A 2D form of Sn3S4Se2 (+1.5% biaxial strain in its plane) was studied in HSE06@PBE (remark: doubtful), where its ionization energy equals 6.74 eV.